First-principles data

Within r2SCAN+rVV10 with HSE06 band edges, Fd-3m Si(100) on Cmcm Gd3NbO7(010) (remark: 4f levels left out) is found to have a valence band offset (film relative to the substrate) of 2.96 eV and a conduction band offset (film relative to the substrate) of -0.18 eV.

P63/mmc MoSe2(0001) on F-43m CdSe(111)A was studied in r2SCAN+rVV10 with HSE06 band edges, where its valence band offset (film relative to the substrate) equals 0.93 eV and its conduction band offset (film relative to the substrate) equals 0.94 eV.

Within r2SCAN+rVV10 with HSE06 band edges, the I4₁/a BaMoO₄(001)/P4/nmm SrTiN₂(001) heterojunction is found to have a valence band offset (film relative to the substrate) of -3.67 eV and a conduction band offset (film relative to the substrate) of -0.07 eV.

Fm-3m BaF2(111) on Fm-3m MgS(100) was studied in r2SCAN+rVV10 with HSE06 band edges, where its valence band offset (film relative to the substrate) equals -4.46 eV and its conduction band offset (film relative to the substrate) equals 0.54 eV.